CdZn₂Se₂Te (#156)
functional: TASK
electron effective mass: 0.15 m_e

ordered Sn₀.₁₈₇₅Si₀.₃₁₂₅Ge₀.₅ (#160)
functional: PET-OMAD-S (machine-learned potential)
remark: without LO-TO splitting
highest zone-center phonon: 379 cm-1

ordered Sr₀.₂₅Ca₀.₇₅Te₀.₅S₀.₅ (#65), +0.75% biaxial strain in the (001) plane
functional: r2SCANh+SOC
calculated smallest direct gap: 2.637 eV

L12 NiPt3 (Pm-3m)
functional: LDA
lowest optical phonon at the zone centre (negative if imaginary): 125.4 cm⁻¹